According to PET-OMat-S (machine-learned potential), a GaIn2P3(1 0 0) slab [Imm2, #44] (d_slab = 4.0 Å) has a surface energy σ of 0.49 J/m2. At the PET-MAD-S 1.6 (machine-learned potential) level, an ordered PbSe0.2Te0.8(1 0 0) slab [C2/m, #12] (d_slab = 6.6 Å) shows a surface energy σ of 0.40 J/m2. At the GGA-PBE level, an In3P2Sb(11-20) slab [P3m1, #156] (d_slab = 8.7 Å) shows a surface energy σ of 0.39 J/m2. According to PET-OMat-S (machine-learned potential), a 6R-CaSi2(11-20) slab [R-3m, #166] (d_slab = 5.8 Å) has a surface energy σ of 0.75 J/m2. At the GGA-PBE level, an ordered W0.5Mo0.5C(10-10) slab [P-3m1, #164] (d_slab = 5.1 Å) shows a surface energy σ of 2.42 J/m2. According to LDA, a Pb2SnS3(0 1 0) slab [Immm, #71] (d_slab = 8.8 Å) has a surface energy σ of 0.39 J/m2. According to GGA-PBEsol, an InSc5N6(1 0 0) slab [C2/m, #12] (d_slab = 9.5 Å) has a surface energy σ of 2.77 J/m2. At the r²SCAN level, the (100) surface of perovskite BaZrS3 [Pnma] (10.6 Å film) shows a surface energy σ of 0.61 J/m2. According to WC, the (100) surface of Co2C [Pnnm] (6.5 Å film) (remark: doubtful: it includes the strain energy of another functional's geometry) has a surface energy σ of 2.80 J/m2. At the PBEsol+D3(BJ) level, an In3AsSb2(11-20) slab [P-3m1, #164] (d_slab = 6.2 Å) (remark: doubtful: it includes the strain energy of another functional's geometry) shows a surface energy σ of 1.00 J/m2. According to optB86b-vdW, a HfO2(1 0 0) slab [Pca2_1, #29] (d_slab = 7.8 Å) (remark: doubtful: it includes the strain energy of another functional's geometry) has a surface energy σ of 1.70 J/m2. According to GGA-PBEsol, the (11-20) surface of PdNi2 [P-3m1] (6.5 Å film) has a surface energy σ of 2.17 J/m2. At the PET-OMAD-S (machine-learned potential) level, a NbVN2(11-20) slab [P3m1, #156] (d_slab = 9.3 Å) shows a surface energy σ of 1.41 J/m2. According to PET-MAD-S 1.6+D3(BJ) (machine-learned potential), the (100) surface of TeSe [C2] (16.5 Å film) has a surface energy σ of 0.52 J/m2. According to AM05, the (110) surface of ZnCl2 [I-42d] (8.3 Å film) has a surface energy σ of 0.25 J/m2. At the r²SCAN level, a tetragonal WB(1 1 0) slab (d_slab = 6.6 Å) shows a surface energy σ of 2.36 J/m2. At the GGA-PBEsol level, a Ge2N2O(0 1 0) slab [Cmc2_1, #36] (d_slab = 8.7 Å) shows a surface energy σ of 1.62 J/m2. At the LAK level, the (11-20) surface of BiSb [R3m] (6.7 Å film) (remark: doubtful: it includes the strain energy of another functional's geometry) shows a surface energy σ of 0.34 J/m2. At the GGA-PBEsol level, a L12 PtFe3(1 1 1) slab (d_slab = 6.4 Å) shows a surface energy σ of 2.25 J/m2. At the LDA level, the (010) surface of costibite CoSbS [Pmn21] (9.7 Å film) shows a surface energy σ of 1.57 J/m2. At the GGA-PBEsol level, a W3VGe2Si6(1 0 0) slab [C2/m, #12] (d_slab = 3.9 Å) shows a surface energy σ of 2.21 J/m2. According to r²SCAN, a WVSi4(0 1 0) slab [Cmmm, #65] (d_slab = 7.8 Å) has a surface energy σ of 2.41 J/m2. According to GGA-PBEsol, a hexagonal YSi2(11-20) slab (d_slab = 8.1 Å) has a surface energy σ of 0.77 J/m2. According to LDA, an ordered NiGe0.5Si0.5(0 1 0) slab [Pmc2_1, #26] (d_slab = 17.2 Å) (remark: doubtful: it includes the strain energy of another functional's geometry) has a surface energy σ of 2.44 J/m2.